Calculated properties

Within PBEsol, AuBrCuI [P3m1] is found to have a formation energy of -0.12 eV/atom.
Within PBEsol, Cr$_{3}$FeMo$_{2}$ [R$\bar{3}$m] is found to have a formation energy of 0.04 eV/atom.
In the lab, GeBi2Te4 (R-3m) shows a formation enthalpy of -149.8 kJ/mol (298 K, EMF). GeBi2Te4 [I-4m2] was studied in PBEsol, where its formation energy equals -0.05 eV/atom.
Within r²SCAN+rVV10, CuMn2Se4 [C2/m] (remark: doubtful: it includes the strain energy of another functional's geometry) is found to have a formation energy of -0.61 eV/atom.
Within r²SCAN, Cd$_{4}$MgS$_{3}$Se$_{2}$ [R3m] is found to have a formation energy of -0.95 eV/atom.
Within SevenNet-0 (machine-learned potential), C$_{2}$CsCu [P4/mmm] is found to have a formation energy of 0.19 eV/atom.
Ba2Hf2ZrO8 [C2/m] was studied in MACE-MPA-0 (machine-learned potential), where its formation energy equals -3.47 eV/atom.
Cu$_{3}$SbTe$_{4}$ [I$\bar{4}$2m] was studied in SOGGA, where its formation energy equals 0.02 eV/atom.
Ca2Pt2Al [Immm] was studied in PBEsol, where its formation energy equals -0.94 eV/atom.
As$_{3}$PRh$_{4}$Ta$_{4}$ [Pm] was studied in r²SCAN, where its formation energy equals -0.60 eV/atom.
Within PBEsol, SSe$_{3}$Ti$_{5}$ [Cm] is found to have a formation energy of -1.21 eV/atom.
As$_{3}$B$_{2}$Ga$_{3}$N$_{3}$Sb [P31m] was studied in MACE-MPA-0 (machine-learned potential), where its formation energy equals -0.01 eV/atom.
Sc$_{2}$Se$_{2}$Te [Immm] was studied in PET-OMat-S (machine-learned potential), where its formation energy equals -1.52 eV/atom.
Within HSE06, Sr$_{2}$CN$_{2}$H$_{2}$ [P$\bar{3}$m1] is found to have a formation energy of -0.77 eV/atom.
Within PBEsol, Br$_{6}$CdSn [P$\bar{3}$] is found to have a formation energy of -0.82 eV/atom.
Within r²SCAN+SOC, CdCu$_{2}$Sc$_{4}$Zn [R$\bar{3}$m] is found to have a formation energy of -0.30 eV/atom.